Computed values

When CsGeO6I [P312] is calculated with mBEEF, the electron effective mass m* is 0.63 m0.
When Hf2N2S [I4/mmm] is calculated with AM05 (remark: doubtful), the electron effective mass m* is 0.30 m0.
When monoclinic Sn₂TiS₅Se [No. 8] is calculated with r²SCAN (remark: doubtful), the electron effective mass m* is 1.02 m0.
We ran GGA-PBEsol on orthorhombic ordered Ba₀.₂₅Ca₀.₇₅Te [No. 65] (remark: doubtful) and found that its electron effective mass m* is 0.35 m0.
We ran mBEEF on K2PF5 [I4mm] and found that its electron effective mass m* is 1.04 m0.
When tetragonal Cs₅AgO₂Te [No. 123] is calculated with r2SCAN+D4, the electron effective mass m* is 0.59 m0.
We ran r²SCAN on Li4SrAs2 [R-3m] and found that its electron effective mass m* is 0.41 m0.
When rhombohedral Tl₂FBr [No. 166] is calculated with SG4, the electron effective mass m* is 0.27 m0.
We ran GGA-PBEsol on rhombohedral scandium aluminate (ScAlO₃) [No. 155] and found that its electron effective mass m* is 1.79 m0.
We ran LDA on monoclinic Cs₂Cd₂SnTe₄ [No. 12] and found that its electron effective mass m* is 0.30 m0.
We ran GGA-PBEsol on orthorhombic AlB₃As₂P₂ [No. 42] and found that its electron effective mass m* is 0.34 m0.
We ran GGA-PBEsol on orthorhombic CsRbLi₂Br₂Cl₂ [No. 38] and found that its electron effective mass m* is 0.41 m0.
We ran GGA-PBEsol on MgBeGe2As4 [I-4] and found that its electron effective mass m* is 0.19 m0.
When tetragonal Ba₂OPo [No. 129] is calculated with AM05, the electron effective mass m* is 0.35 m0.
When rhombohedral PbReF₆ [No. 148] is calculated with HSE06, the electron effective mass m* is 1.80 m0.
When monoclinic SnGe₄O₉ [No. 5] is calculated with optB86b-vdW, the electron effective mass m* is 1.19 m0.